DFT results

With DFT-LDA, we obtain for NH₄At (P4̄3m, #215) a directionally averaged hole effective mass (harmonic mean) of 0.784 m_e.